Calculated properties

Formula; Symmetry; Theory; Remark; Result
FeRhCoGa; No. 216; LDA; doubtful: it includes the strain energy of another functional's geometry; heat of formation -0.23 eV atom⁻¹
GaPTe₂Se₂; No. 1; r²SCAN; doubtful; m_h* (harmonic average over directions) 0.693 m0